Calculated properties

When a sheet of ε-InSe (P-6m2) (3 layers) is calculated with PBE+D3(BJ), the hole mass (harmonic mean over directions) is 1.547 m_e.

We ran LDA on a 2D sheet of ordered SnSe1.25S0.75 (Cm) (N = 3 layers) (remark: doubtful) and found that its hole mass (harmonic mean over directions) is 0.406 m_e.

We ran GLLB-SC on HfZr3O8 (I-42m) (remark: doubtful) and found that its hole mass (harmonic mean over directions) is 2.166 m_e.

When ordered W0.5Mo0.5SSe (Cm) is calculated with r2SCAN, the hole mass (harmonic mean over directions) is 0.731 m_e.

We ran PBE+D3(BJ) on Ga2Al4As2PSb3 (Pm) and found that its hole mass (harmonic mean over directions) is 0.162 m_e and its energy of mixing from Ga2Al4As3Sb3 and Ga2Al4P3Sb3 in the Pm structure is 1.526 meV/atom.

When a 2D sheet of Hf3S4Se2 (Cm) (N = 2 layers) is calculated with PBE, the hole mass (harmonic mean over directions) is 0.207 m_e.

When Si2P2O (Cmc21) is calculated with PBEsol, the hole mass (harmonic mean over directions) is 0.850 m_e.

When ordered K1.5Na0.5TeO3 (P-3) is calculated with r2SCAN, the hole mass (harmonic mean over directions) is 2.098 m_e and the energy of mixing from K2TeO3 and Na2TeO3 in the P-3 structure is 10.57 meV/atom.

When Cs2SnBrCl2I3 (Cm) is calculated with PBE (remark: doubtful), the hole mass (harmonic mean over directions) is 0.835 m_e.

When SiGe5N8 (R-3m) is calculated with PBEsol+D3, the hole mass (harmonic mean over directions) is 0.771 m_e.

When Pb12S10TeSe (C2/m) is calculated with PBE, the hole mass (harmonic mean over directions) is 0.141 m_e and the energy of mixing from Pb6S5Se and Pb6S5Te in the P2/m structure is 1.045 meV/atom.

We ran RPBE on Al6AsP5 (P31m) and found that its hole mass (harmonic mean over directions) is 0.419 m_e.